Task: estimate the HSE06 on r2SCAN geometries result for an In atom (bonded to 5 O; 2.74 Å from the defect) at interstitial H (charge +1; as a hydroxyl; nearest metals Zn at 2.5 Å, Zn at 2.5 Å, In at 2.7 Å, In at 3.0 Å and In at 3.0 Å) in amorphous In-Zn oxide (In:Zn = 1:1) (remark: such values missed their lab check, which had only other elements; a learned potential made the glass).
Answer: quadrupole coupling constant C_Q of ¹¹⁵In 278 MHz

Task: estimate the r2SCAN on r2SCAN+rVV10 geometries result for an F atom (bonded to W; one of 3 alike) of intact adsorbed WF6 on hydroxylated (-111) surface of monoclinic ZrO$_2$ with 4.5 bridging OH groups per nm² (surface coverage 0.75 nm⁻²) (remark: a bond of the surface opens; less sure, as electrons probably drifted into a level that the hole pulls down).
Answer: Bader charge on core-ionised F, counting the hole's positive charge 0.06 e and core-hole-induced increase in the adsorbate's Bader electron count (overestimates CT) 0.35

Q: What does ωB97M-V//ωB97X-D3(BJ) give for the gas-phase dissociative electron attachment e⁻ + Mg(OH)(hfac) → Mg(OH) + hfac⁻ (hfac: hexafluoroacetylacetonato) (remark: not checked against measurements)?
A: The E$_{th}$ (thermochemical, 0 K) is 1.41 eV.

Task: estimate the harmonic transition-state theory on rev-vdW-DF2 result for the reaction Cu(P(CH3)3)(acac)* → Cu(P(CH3)3)* + acac* on Al-terminated θ-CuAl2(001) precovered with 10.9 Al per nm² (1.83 nm² cell, acac: acetylacetonate) (remark: this method missed its lab check on clean surfaces' barriers; the saddle has no imaginary mode on a rigid slab; an earlier saddle may be higher).
Answer: log10 of the reaction probability per gas-surface collision at 300 °C 0.0

Task: estimate the RPBE result for an N dangling bond (backed by three Ga) near the interface of Al$_2$SiO$_5$ on GaN(0001) (1.1 Å into the GaN from interface 2, the N face, (000-1), of GaN against Al2SiO5, total charge 0, reaction: N-H + H′2 → N-H′ + HH′) (remark: one path at one site in one model; not checked against measurements).
Answer: relative energy of the initial configuration (zero: neutral passivated defect alone + gaseous H$_2$) 1.69 eV, E$_{TS}$ − [E(neutral passivated site) + E(H$_2$, gas)] 3.20 eV and E$_{FS}$ relative to isolated neutral passivated site + H$_2$(g) 1.69 eV

Task: estimate the r2SCAN+rVV10 result for Ba- and Nb-codoped o-ZrO$_2$ (Pca2₁), Ba at 3.12% and Nb at 6.25% of the cation sublattice (stress-free, single Zr$_{29}$Nb$_2$BaO$_{64}$ special quasirandom structure, lowest-barrier path found without constraints for polarization reversal in 32 formula units) (remark: not checked against measurements).
Answer: transition-state energy for polarization switching, relative to the initial polar state 29.5 meV per formula unit

Task: estimate the HISS result for substitutional Cu on an Ga site near the amorphous Al$_2$O$_3$/amorphous InGa$_3$Zn$_2$O$_8$ interface (a-InGa$_3$Zn$_2$O$_8$ side, 0.4 Å from interface 1, site with 4 O nearest neighbors) (remark: one site in one model; a metastable level in HSE06; the glass itself may hold the carrier; includes a wider rearrangement of the stack; not converged with the cell's size; its depth differs with its charge).
Answer: +3/+2 CTL referenced to the VBM of amorphous InGa$_3$Zn$_2$O$_8$ 0.63 eV

Q: What does LAK with a full core hole on r2SCAN geometries give for an O atom (neighbours Ga at 1.90 Å (which has 4 O), Zn at 1.95 Å (4 O), In at 2.18 Å (5 O), In at 2.36 Å (6 O); 2.63 Å from the defect) at an O vacancy (charge 0; the missing O was bonded to 1 In, 1 Ga and 2 Zn; nearest metals Ga at 1.5 Å, Zn at 1.5 Å, In at 2.2 Å, Zn at 2.5 Å and Zn at 3.6 Å) in amorphous InGaZnO$_4$ quenched at 3 K/ps (remark: such values missed their lab check; a learned potential made the glass)?
A: The O K-edge XAS onset shift vs. the same atom in the defect-free structure is -0.33 eV and the centre-of-gravity shift of the O K-edge absorption spectrum with respect to the same atom in the defect-free cell is -0.17 eV.

Task: estimate the B2GP-PLYP-D3(BJ)//ωB97X-D3(BJ) result for the gas-phase dissociative electron attachment e⁻ + LaH(OEt)2 → La(OEt)2 + H⁻ (remark: not checked against measurements).
Answer: E$_{th}$ (thermochemical, 0 K) 2.14 eV

Q: What does r2SCAN meta-GGA give for an O atom (bonded to 3 In at 2.02 to 2.12 Å) in amorphous In-Ga oxide (In:Ga = 2:1) (defect-free, quenched sample 7) (remark: such values missed their lab check; a learned potential made the glass)?
A: The ¹⁷O QCC (C_Q) is 4.94 MHz and the electric-field-gradient (EFG) asymmetry η is 0.18.

Task: estimate the PBEsol on r2SCAN+rVV10 geometries result for a slab model of the orthorhombic Pca21 HfO$_2$ (101) surface (free-standing, 8 cation layers) (polar c axis, -1.5% in-plane biaxial strain, unpassivated) (remark: not checked against measurements; it may have no barrier to the lower form; only metastable).
Answer: vacuum level step across the film (positive-polarization side minus negative-polarization side) -2.62 eV

Task: estimate the r2SCAN+rVV10 result for a slab model of the orthorhombic Pca21 Hf$_{0.5}$Zr$_{0.5}$O$_2$ (010) surface (free-standing, 6 cation layers) (polar axis c, Hf and Zr in alternate planes, 2×1 cell, bare, doped with 2 N for O and 1 O vacancy per 53 Å² cell, dopants in the second cation layer) (remark: not checked against measurements).
Answer: N dopant formation energy with NH$_3$ as the source and H$_2$O as the sink 2.694 eV per N and change in vacuum-level offset upon doping (face nearer the dopants minus far face) -0.34 eV